tetragonal In2Ba3O6 (I4/mmm), -2.4% biaxial strain parallel to (100) by PBEsol (remark: doubtful) → hole mass (harmonic mean over directions) 0.957 m_e
tetragonal lead zirconate (PbZrO3) (P4mm) by r2SCAN+rVV10 → hole mass (harmonic mean over directions) 0.583 m_e